Calculated properties

compound, space group, system, functional, remark, result, experiment
Ta2MgCaN4, "I-4m2, No. 119", -2.25% biaxial (001) strain at constant perpendicular cell length, PBE, -, N(E) within ~0.2 eV of E_F 0.250 states/eV per atom; direction-averaged in-plane stress σ_ip (positive for tension) -15.47 GPa, -
AlB2, P6/mmm, -, r²SCAN, -, N(E) within ~0.2 eV of E_F 0.117 states/eV per atom, -
δ2-MoN, -, ε_biax = +1% in the (0001) plane, LDA, -, N(E) within ~0.2 eV of E_F 0.460 states/eV per atom; mean Fermi speed 6.964 10⁵ m/s, -
Ni3PdGe2Si2, "Pm, No. 6", P = 5 GPa, PBE, -, N(E) within ~0.2 eV of E_F 0.269 states/eV per atom, -
Nb3Si, Pm-3m, -, PBEsol, -, N(E) within ~0.2 eV of E_F 0.986 states/eV per atom; mean Fermi speed 3.035 10⁵ m/s, -
θ-TaN, -, +3.6% strain applied along the [0001] axis, LDA, -, N(E) within ~0.2 eV of E_F 0.036 states/eV per atom, -
OsCaSr2O6, "Fm-3m, No. 225", -, PBEsol, -, N(E) within ~0.2 eV of E_F 0.475 states/eV per atom; spin polarization near the Fermi level 46.72 %; maximum spin magnetic moment on a single atom 1.033 μB, -
MoNbSe4, -, "ultrathin sheet, strained +1.6% along both in-plane axes", LDA (VWN), -, N(E) within ~0.2 eV of E_F 0.605 states/eV per atom, -
Sn2Se3Te, P3m1, -, vdW-DF-cx, -, N(E) within ~0.2 eV of E_F 0.520 states/eV per atom, -
MoW, "Cmmm, No. 65", -, PW91, -, N(E) within ~0.2 eV of E_F 0.546 states/eV per atom; mean Fermi speed 7.563 10⁵ m/s, -
Nb2TaN3, "Amm2, No. 38", -, r2SCAN+rVV10, -, N(E) within ~0.2 eV of E_F 0.057 states/eV per atom, -
InBi3Te3, R3m, +2% biaxial strain in the (0001) plane, PBE+D3(BJ), "doubtful: the average over energy may be far from the value at the Fermi level itself, and can even change the other way", N(E) within ~0.2 eV of E_F 0.527 states/eV per atom, -
RuBiO3, "R3c, No. 161", ε_biax = +2% in the (11-20) plane, PBEsol, -, N(E) within ~0.2 eV of E_F 0.667 states/eV per atom; ΔE vs. the undeformed cell 5.018 meV/atom; direction-averaged in-plane stress σ_ip (positive for tension) 3.372 GPa, -
GaIn2NAs2, "P3m1, No. 156", -, PBEsol, -, N(E) within ~0.2 eV of E_F 0.109 states/eV per atom; Voigt–Reuss–Hill shear modulus 30.72 GPa; Young's modulus E in the Hill approximation 80.85 GPa; second-order elastic constant C11 116.2 GPa; second-order elastic constant C12 48.98 GPa; second-order elastic constant C13 45.08 GPa, -
ZnCuSSe, "P3m1, No. 156", -, PBE, -, N(E) within ~0.2 eV of E_F 0.485 states/eV per atom; mean Fermi speed 3.853 10⁵ m/s, -
GeWO5, "Pm, No. 6", using the SnWO5 cell parameters, PBEsol, doubtful, N(E) within ~0.2 eV of E_F 0.050 states/eV per atom, -
MoPdSe4, "P2/m, No. 10", -, LDA, -, N(E) within ~0.2 eV of E_F 0.650 states/eV per atom, -
Al3NiW, "I4mm, No. 107", P = 2.5 GPa, rev-vdW-DF2, -, N(E) within ~0.2 eV of E_F 0.627 states/eV per atom, -
AuO2, "Cmcm, No. 63", -, PBE+D3(BJ), -, N(E) within ~0.2 eV of E_F 0.787 states/eV per atom, -
Sn3Ge, "C2/m, No. 12", +1.5% strain applied along the [100] axis, PBEsol, -, N(E) within ~0.2 eV of E_F 0.466 states/eV per atom; ΔE vs. the undeformed cell 1.401 meV/atom; axial stress under uniaxial loading (tensile positive) 1.184 GPa, -
Pt, -, -, r²SCAN, -, N(E) within ~0.2 eV of E_F 1.749 states/eV per atom; mean Fermi speed 4.361 10⁵ m/s; Voigt–Reuss–Hill shear modulus 51.76 GPa; Young's modulus E in the Hill approximation 146.0 GPa; second-order elastic constant C11 331.6 GPa; second-order elastic constant C12 243.6 GPa, "shear modulus = 62 GPa, Young's modulus = 170 GPa (polycrystal, wire), C11 = 346.7 GPa (fcc, 298 K), C12 = 251 GPa (fcc)"
rock-salt ScS, "Fm-3m, No. 225", +4.5% biaxial (111) strain at constant perpendicular cell length, PBEsol, -, N(E) within ~0.2 eV of E_F 0.563 states/eV per atom; mean Fermi speed 6.764 10⁵ m/s; ΔE vs. the undeformed cell 46.92 meV/atom; direction-averaged in-plane stress σ_ip (positive for tension) 9.061 GPa, -
Ni2GeSi, "Pmm2, No. 25", "uniaxially strained by +2% along [100], zero transverse strain", PBEsol, -, N(E) within ~0.2 eV of E_F 0.328 states/eV per atom; mean Fermi speed 5.713 10⁵ m/s, -
NiCoTiSi6, "P3m1, No. 156", -2% strain applied along the [1-100] axis, r²SCAN, "doubtful: the average over energy may be far from the value at the Fermi level itself, and can even change the other way", N(E) within ~0.2 eV of E_F 0.219 states/eV per atom, -